DFT results

crystal	space group	system	theory	result
hexagonal Ga3 N1 O3	P6<sub>3</sub>/m	+0.5% (0001) biaxial strain	PBEsol	volume per atom 13.2 Å^3/atom
orthorhombic Co4 Ge4 Mn3	Immm	-	PBE	maximum local spin moment 3.580 μB